Calculated properties

When MoRu2Si [P4/mmm, tetragonal] is calculated with r²SCAN+SOC, the D(E) averaged from about 0.4 eV below to about 0.4 eV above E_F is 0.561 states/eV per atom.

When In2Al3GaP4As2 [C2] is calculated with DFT-HSE06, the mean bond length at the Al site for 4-fold coordination is 2.414 angstrom and the mean bond length at the Ga site for 4-fold coordination is 2.401 angstrom.

When ZrV9Mo2Si4 [P1, triclinic] (far pair) is calculated with DFT-HSE06, the D(E) averaged from about 0.4 eV below to about 0.4 eV above E_F is 0.738 states/eV per atom.

We ran DFT-r2SCAN on a Li dopant on a Zn site in SrAgZnSi2 [I-4m2, tetragonal] (1 in 5) and found that its D(E) averaged from about 0.4 eV below to about 0.4 eV above E_F is 0.234 states/eV per atom.

When La2PdO2 [I4/mmm] is calculated with DFT (LDA), the calculated band gap is 0.43 eV.

When the (110) surface of Ir4Rh5Ni [P4/mmm] (7.6 Å film) is calculated with DFT-PBEsol, the work function φ is 5.41 eV.

We ran DFT-r2SCAN on a neutral Ge interstitial in VGeO4 [I-4] (30-atom cell) and found that its largest host-atom relaxation distance is 0.755 angstrom.

When a (010) film of MoRuNi (about 8 Å thick (on the ordered crystal's own axes)) is calculated with DFT-PBEsol, the work function φ is 4.93 eV.

When Hf4Ta4TeSe3 [I4mm, tetragonal] is calculated with MACE-MPA-0 (machine-learned potential) (remark: doubtful: it includes the strain energy of another functional's geometry), the ΔH_f is -0.68 eV per atom.

We ran DFT-HSE06 on a neutral vacant Cl site in Li3ClI2 [Imm2, orthorhombic] (30-atom cell, from the pure elements) and found that its formation enthalpy is 4.78 eV.

When a (11-20) slab of dititanium trioxide (about 8 Å thick) is calculated with v2-sregTM, the work function φ is 3.83 eV.

We ran DFT-PBEsol on a (110) slab of Hf3RhCu2 (about 9 Å thick ({110} on the underlying cubic axes), with Ag for the outermost Cu) and found that its ⟨d_NN⟩ is 2.705 angstrom, its vertical distance between the top and bottom atoms is 7.220 angstrom and its minimum distance d_min from a substitution site to any atom in the rest of the slab is 2.805 angstrom.

We ran DFT-r2SCAN on Au4InSn2Sb [Pmm2, orthorhombic] (remark: doubtful: the cell and its end members may not have kept one structure) and found that its enthalpy of mixing ΔH_mix from the Pmm2 end members Au4In3Sb and Au4Sn3Sb is 3.344 meV per atom.

We ran r²SCAN+rVV10 on Mn3Fe3Ge2 [P-6m2, hexagonal] and found that its D(E) averaged from about 0.4 eV below to about 0.4 eV above E_F is 0.727 states/eV per atom, its spin polarization near the Fermi level is -33.52 % and its largest on-site spin moment is 3.378 μ_B.

We ran HSE12s on KBiSSe [R3m, rhombohedral] and found that its calculated lowest direct bandgap is 2.309 eV.

When LaYNi2Ge4(110) surface [Amm2, orthorhombic] (7.4 Å film) is calculated with MS-B86bl, the calculated band gap is 0.00 eV.

We ran r²SCAN+D3(BJ) on Sn substituting for Te (site 1 of 3) in 1T'-TaTe2 [C2/m] (5.56% Sn) and found that its lattice constant a is 14.73 angstrom, its cell length b is 3.644 angstrom, its unit-cell parameter c is 9.387 angstrom, its average distance from the dopant site to its 3 nearest neighbors is 2.889 angstrom and its lattice volume change on a per-atom basis is -1.468 %.

When Ti2RhPtCuAgAl2 [I-4, tetragonal] is calculated with DFT-HSE06, the volume per atom is 14.7 Å^3/atom.

We ran r²SCAN+rVV10 on ZrSn3Se8 [P-1, triclinic] and found that its calculated E_LUMO − E_HOMO is 0.030 eV.

When a neutral C interstitial in CaRu2P2 [I4/mmm, tetragonal] (25-atom cell) is calculated with r²SCAN+rVV10, the D(E) averaged from about 0.4 eV below to about 0.4 eV above E_F is 0.324 states/eV per atom.

We ran BLYP on a neutral Y interstitial in Y3Zn11 [C2/m, monoclinic] (28-atom cell, Y-rich) (remark: doubtful: it includes the strain energy of another functional's geometry) and found that its formation enthalpy is 2.53 eV.

When Y2CuGeBi [P63/mmc, hexagonal] is calculated with r²SCAN+SOC, the D(E) averaged from about 0.4 eV below to about 0.4 eV above E_F is 0.245 states/eV per atom.

When neutral antisite B on the Ni sublattice in Cr2NiB2 [P4/mbm, tetragonal] (40-atom cell, from the pure elements) is calculated with AM05 (remark: doubtful: it includes the strain energy of another functional's geometry), the formation enthalpy is 0.98 eV.

When Hf2N2O(010) surface [P21/m, monoclinic] (3.4 Å film) is calculated with DFT-HSE06, the ⟨d_NN⟩ is 1.960 angstrom, the slab thickness d between the centres of the outermost atoms is 2.362 angstrom and the minimum nearest-neighbour distance is 1.934 angstrom.